formula  system  functional  average Mo-C bond distance [angstrom]  minimum intermolecular O–H distance [angstrom]  minimum intermolecular C–H distance [angstrom]  minimum intermolecular O–C distance [angstrom]
solid Mo(C12H18)(CO)3 (C12H18 has SMILES Cc1c(C)c(C)c(C)c(C)c1C)  molecular crystal, space group Pbca, 8 formula units per primitive cell, hypothetical packing copied from the Cr analogue  rev-vdW-DF2  2.252  2.37  2.77  3.15